First-principles data

t-HfO₂:Ba (P42/nmc) with 3.12% Ba on the cation sublattice and 1.56% charge-compensating V_O on the O sublattice, in-plane cell vectors of the polar phase's (111) plane scaled by +1% biaxial strain, own orientation of lowest energy, one special quasi-random Hf₃₁BaO₆₃ cell
functional: PBEsol
remark: the same calculation in r2SCAN+rVV10 missed its lab check; the tetragonal cell is distorted, and is tetragonal only on average
energy relative to the polar Pca21 film: 41.2 meV per formula unit

t-ZrO₂:Al (P42/nmc) with 6.25% Al on the cation sublattice and 1.56% charge-compensating V_O on the O sublattice, in-plane cell vectors of the polar phase's (001) plane scaled by -3% biaxial strain, own orientation of lowest energy, one special quasi-random Zr₃₀Al₂O₆₃ cell
functional: r2SCAN+rVV10
remark: this method missed its lab check
energy relative to the polar Pca21 film: -37.8 meV per formula unit

aluminum-doped HfO₂, antipolar orthorhombic phase (Pbca), 6.25% of cation sites doped, 1.56% of oxygen sites vacant as compensation, in-plane cell vectors of the polar phase's (111) plane scaled by +2% biaxial strain, own orientation of lowest energy, one special quasi-random Hf₃₀Al₂O₆₃ cell
functional: r2SCAN+rVV10
remark: not checked against measurements
energy relative to the polar Pca21 film: 10.0 meV per formula unit

tetragonal (P42/nmc) HfO₂ doped with 6.25 at.% Ce (cation basis), in-plane cell vectors of the polar phase's (001) plane scaled by -1% biaxial strain, own orientation of lowest energy, one special quasi-random Hf₃₀Ce₂O₆₄ cell
functional: LDA
remark: the same calculation in r2SCAN+rVV10 missed its lab check
energy relative to the polar Pca21 film: 50.6 meV per formula unit